DFT results

DFT-r2SCAN gives VRuRhZn in F-43m a near-Fermi-level density of states (DOS, window half-width ≈ 0.4 eV) of 0.479 states/eV per atom.
DFT-r2SCAN predicts that the (10-10) surface plane of MgCd<sub>2</sub>Se<sub>3</sub> in P-3m1 (film thickness 10.3 Å) has an ionization potential of 5.2 eV.
TASK predicts that a substitutional phosphorus impurity at the oxygen site (PO) in KO<sub>2</sub>Cl in Cmcm (doped with 6.25% phosphorus) has a total spin moment m<sub>s</sub> of the cell of 1 Bohr magnetons and a highest spin magnetic moment among all atomic sites of 0.366 Bohr magnetons.
r²SCAN+rVV10 gives the (100) surface plane of Ir<sub>4</sub>Ni<sub>5</sub> in I4/mmm (film thickness 7.8 Å) a net magnetic moment μ of 0.7 μ_B/atom.
DFT-PBEsol predicts that SmCoSi3 in Fmm2 has a near-Fermi-level density of states (DOS, window half-width ≈ 0.4 eV) of 1.572 states/eV per atom and a highest spin magnetic moment among all atomic sites of 5.419 Bohr magnetons.
optB86b-vdW gives the (11-20) surface of Ge2STe in R3m (4.0 Å film) (remark: doubtful: it includes the strain energy of another functional's geometry) a specific surface energy of 0.3 J/m².
vdW-DF3-opt1 gives HgZn2S3 in P21 (remark: doubtful: it includes the strain energy of another functional's geometry) an E<sub>form</sub> of -0.6 eV atom⁻¹.
DFT (LDA) predicts that the (0001) surface plane of MgNi<sub>2</sub>Cu<sub>3</sub> in R-3m (film thickness 18.8 Å) has an electron work function of 4.1 eV.
PBEsol+SOC gives a substitutional rhodium impurity at the silver site (RhAg) in delafossite silver indium oxide in R-3m (1/7 substitution) a total spin moment m<sub>s</sub> of the cell of 1.988 Bohr magnetons, a highest spin magnetic moment among all atomic sites of 1.388 Bohr magnetons and a largest single-atom μ<sub>orb</sub> (magnitude) of 0.295 Bohr magnetons.
DFT-PBEsol gives Mn4AgAu3Cu4Al4 in P-43m a net magnetic moment μ of 0.9 μ_B/atom.
DFT-PBEsol predicts that Sb substituting for V (4-fold site) in Sc2VO5 in I-4 (1 in 5) has a substitution energy of 4.2 eV.
DFT-PBEsol gives HoAu<sub>2</sub> in I4/mmm a net magnetic moment μ of 1.2 μ_B/atom.
v2-sregTM gives cubic BaFeO3 in Pm-3m a near-Fermi-level density of states (DOS, window half-width ≈ 0.4 eV) of 0.247 states/eV per atom, a spin polarization around the Fermi energy of -15.66 % and a highest spin magnetic moment among all atomic sites of 3.081 Bohr magnetons.
optPBE-vdW predicts that the (110) surface plane of YSc<sub>2</sub>Ni<sub>3</sub> in P4/mmm (film thickness 9.0 Å) (remark: doubtful: it includes the strain energy of another functional's geometry) has a specific surface energy of 1.3 J/m².
HISS gives the (10-10) surface plane of Sc<sub>2</sub>HfZn<sub>6</sub> in P6/mmm (film thickness 19.3 Å) a near-Fermi-level density of states (DOS, window half-width ≈ 0.2 eV) of 0.559 states/eV per atom.
DFT-PBEsol predicts that a (001)-oriented slab of MgIn<sub>8</sub> (ca. 10 Å thick) has an electron work function of 4.0 eV.
rVV10 gives HfZrTi<sub>2</sub>Se<sub>8</sub> in C2/m an atomic volume of 24 Å³/atom.
PET-OMat-S (machine-learned potential) gives a neutral cesium-on-silver antisite defect (CsAg) in Cs<sub>2</sub>AgAs in Cmcm (pure-element reservoirs, 32-atom supercell) a formation enthalpy of 1.6 eV.
r²SCAN+SOC predicts that MoPd<sub>5</sub>CuAg in Fmm2 (remark: doubtful: it includes the strain energy of another functional's geometry) has an E<sub>mix</sub> (ref. MoPd<sub>5</sub>Ag<sub>2</sub> and MoPd<sub>5</sub>Cu<sub>2</sub>, both I4/mmm) of 20.18 meV atom⁻¹.
DFT-PBEsol gives a (110)-oriented slab of GaAlGe (thickness ≈ 11 Å, indices referred to the ordered cell, Cd substituted for the outermost Al) an average distance from each atom to its closest neighbor of 2.667 angstrom, a geometric thickness (center to center of the outermost atoms) of 9.369 angstrom and a d<sub>NN</sub> between a substituted site and the rest of the film of 2.776 angstrom.
BEEF-vdW gives a substitutional silver impurity at the yttrium site (AgY) (8-fold site) in Mn5Si3-type Y<sub>5</sub>Si<sub>3</sub> (1/30 substitution) (remark: doubtful: it includes the strain energy of another functional's geometry) a substitution energy of 1.4 eV.
DSH predicts that a neutral boron vacancy (VB) (site 1 of 4) in AlB<sub>2</sub>N<sub>3</sub> in Pm (supercell of 48 atoms) (remark: doubtful) has a calculated largest energy gap near the Fermi level of 3.066 eV.
DFT-PBEsol predicts that Sc<sub>4</sub>HfRu in P4/mmm has an atomic volume of 21 Å³/atom.
AM05 predicts that Zn<sub>2</sub>SiF<sub>8</sub> in C2/m (remark: doubtful: it includes the strain energy of another functional's geometry) has an E<sub>form</sub> of -2.6 eV atom⁻¹.